DFT results

* Fm-3m Al(110)/Pm-3m CoGa(110): r2SCAN+rVV10 work of separation 3.29 J/m², shortest distance across 2.43 Å, contact potential -0.768 eV
* P63/mmc AgCoO2(10-10) on top of I-42d CuInS2(101): r2SCAN+rVV10 with HSE06 band edges valence offset (film less substrate) -1.25 eV, conduction offset (film less substrate) 0.357 eV
* Fm-3m LaSb(100)/R-3 BaSnF6(10-10): r2SCAN+rVV10 shortest distance across 2.20 Å, interface dipole -1.23 eV
* Pm-3m Ca3SnO(100) on Fm-3m YN(100): r2SCAN+rVV10 with HSE06 band edges valence offset (film less substrate) 1.99 eV, conduction offset (film less substrate) 1.17 eV
* Fd-3m ZnGa2O4(100) on top of Fdd2 Sr3P4(110): r2SCAN+rVV10 with HSE06 band edges valence offset (film less substrate) -3.61 eV, conduction offset (film less substrate) -0.696 eV
* P63/m LaBr3(11-20)/Pmn21 Te2SO7(010): r2SCAN+rVV10 work of separation 0.0981 J/m², shortest distance across 2.51 Å, interface dipole 0.306 eV
* ZrSSe on PtTeSe: r2SCAN+rVV10 with HSE06 band edges electron barrier from the lower sheet into the upper -0.375 eV
* P42/ncm AuBr(001) on P42/mnm SnO2(110): r2SCAN+rVV10 with HSE06 band edges valence offset (film less substrate) 2.85 eV, conduction offset (film less substrate) 2.50 eV
* PbTiO3/K0.5Ag0.5Ta0.75Sb0.25O3 heterojunction, pseudomorphic on PrScO3(001): a dielectric-dependent hybrid + SOC (remark: this method failed a lab check: barrier for electrons) electron barrier from the first layer into the second 0.359 eV
* SrZrO3/K0.5Na0.5SbO3 on KTaO3(001): a dielectric-dependent hybrid + SOC hole barrier from the first layer into the second 0.0553 eV, calculated first layer's gap 5.90 eV, calculated second layer's gap 1.95 eV
* Fm-3m TiN(100) on P63mc CdSe(10-10): r2SCAN+rVV10 (remark: this method failed a lab check: work of separation) work of separation 0.593 J/m²
* AlLuNi (space group P-62m): r2SCAN bulk modulus 109 GPa